Simulation summary

Crystal  Space group  Functional  Remark  Total magnetic moment per atom [μB/atom]
Cs4ICl3  P4/mmm  r2SCAN+rVV10  -  0.00
AuSbP2  I-42d  DFT-r2SCAN  -  0.00
CsLuSi4Te10  I-4  DFT-r2SCAN  -  0.00
Sn7GeO16  Immm  DFT-r2SCAN  -  0.00
LiMgZn2AlSe5  P3m1  DFT-r2SCAN  -  0.00
YSF  P213  DFT-r2SCAN  -  0.00
Ba2TiO4  I4/mmm  DFT-HSE06  -  0.00
Cu11Hg6ZnSn5BTe24  P1  HSEsol  -  0.00
ScPd2  P6_222  DFT-PBEsol  -  0.00
TcN2  Pa-3  DFT-r2SCAN  the magnetic order is undecided  0.94
Mn5Si3O12  I4_1/acd  r2SCAN+U  -  1.15
monoclinic Li2ZrO3  C2/c  DFT-HSE06  -  0.00